DFT results

## TaW2MoC4 (space group Pmm2)
r2SCAN results
DOS within ~0.2 eV of E_F: 0.339 states/eV per atom
Hill shear modulus: 238.3 GPa
Young's modulus (Voigt–Reuss–Hill average): 587.1 GPa
ν (Hill average): 0.232
v_L (polycrystal): 7.112 km/s
transverse wave speed c_T in a polycrystalline solid: 4.201 km/s

## PdAuInSb (space group P3m1), on the lattice of InAuCuSb
LDA results
DOS within ~0.2 eV of E_F: 0.411 states/eV per atom
mean magnitude of the group velocity on the Fermi surface: 7.687 10⁵ m/s

## L12 Pt₃Sc (space group Pm3̄m)
r2SCAN results
DOS within ~0.2 eV of E_F: 0.662 states/eV per atom
mean magnitude of the group velocity on the Fermi surface: 4.049 10⁵ m/s

## Tl (space group P63/mmc)
PBE results
DOS within ~0.2 eV of E_F: 0.447 states/eV per atom
mean magnitude of the group velocity on the Fermi surface: 10.56 10⁵ m/s

## bct Sn (space group I4/mmm)
PBEsol results
DOS within ~0.2 eV of E_F: 0.531 states/eV per atom
mean magnitude of the group velocity on the Fermi surface: 15.45 10⁵ m/s

## B20 AlPt, at 3 GPa
PW91 results
DOS within ~0.2 eV of E_F: 0.176 states/eV per atom

## Ni₃Mg₂N (space group R3̄m)
PBEsol results
DOS within ~0.2 eV of E_F: 0.486 states/eV per atom
Hill shear modulus: 56.34 GPa
Young's modulus (Voigt–Reuss–Hill average): 149.5 GPa
elastic stiffness c11: 248.2 GPa
elastic stiffness c12: 107.1 GPa
elastic stiffness c13: 85.36 GPa

## AlB2-type TaB₂, -3% biaxial strain in the (11-20) plane, other dimensions held
LDA results
DOS within ~0.2 eV of E_F: 0.286 states/eV per atom
mean magnitude of the group velocity on the Fermi surface: 9.633 10⁵ m/s
intraband plasma frequency ω_p (isotropic average): 9.531 eV
directionally averaged resistivity–mean free path product: 5.701 10⁻¹⁶ Ω m²

## Mo₃TaN₄ (space group P6̄m2)
PBEsol results
DOS within ~0.2 eV of E_F: 0.328 states/eV per atom
Hill shear modulus: 242.0 GPa
Young's modulus (Voigt–Reuss–Hill average): 597.3 GPa
elastic stiffness c11: 644.2 GPa
elastic stiffness c12: 204.0 GPa
elastic stiffness c13: 222.9 GPa

## TiO (space group P6₃/mmc)
WC results
DOS within ~0.2 eV of E_F: 0.418 states/eV per atom
mean magnitude of the group velocity on the Fermi surface: 3.527 10⁵ m/s

## Hf2NbCN2 (space group P3m1)
r2SCAN results
DOS within ~0.2 eV of E_F: 0.281 states/eV per atom
Hill shear modulus: 182.2 GPa
Young's modulus (Voigt–Reuss–Hill average): 447.0 GPa
elastic stiffness c11: 507.6 GPa
elastic stiffness c12: 138.2 GPa
elastic stiffness c13: 173.6 GPa

## NbHf₂N₃ (space group P3̄m1)
WC results
DOS within ~0.2 eV of E_F: 0.335 states/eV per atom

## YRu2Ge2 (space group I4/mmm)
PBEsol results
DOS within ~0.2 eV of E_F: 0.565 states/eV per atom
Hill shear modulus: 61.92 GPa
Young's modulus (Voigt–Reuss–Hill average): 163.1 GPa
elastic stiffness c11: 222.2 GPa
elastic stiffness c12: 103.4 GPa
elastic stiffness c13: 116.5 GPa

## NiRuSi₂ (space group P4/mmm)
PBEsol results
DOS within ~0.2 eV of E_F: 0.345 states/eV per atom
mean magnitude of the group velocity on the Fermi surface: 4.761 10⁵ m/s
Hill shear modulus: 80.46 GPa
Young's modulus (Voigt–Reuss–Hill average): 216.8 GPa
elastic stiffness c11: 351.1 GPa
elastic stiffness c12: 174.4 GPa

## AuMg (space group Pm3̄m), on the lattice of MgPd
PBEsol results
DOS within ~0.2 eV of E_F: 0.247 states/eV per atom
mean magnitude of the group velocity on the Fermi surface: 13.23 10⁵ m/s
intraband plasma frequency ω_p (isotropic average): 9.167 eV
directionally averaged resistivity–mean free path product: 8.302 10⁻¹⁶ Ω m²

## TiHf₂C₂N (space group P3m1)
r2SCAN results
DOS within ~0.2 eV of E_F: 0.199 states/eV per atom
Hill shear modulus: 196.1 GPa
Young's modulus (Voigt–Reuss–Hill average): 468.4 GPa
elastic stiffness c11: 519.5 GPa
elastic stiffness c12: 126.2 GPa
elastic stiffness c13: 121.8 GPa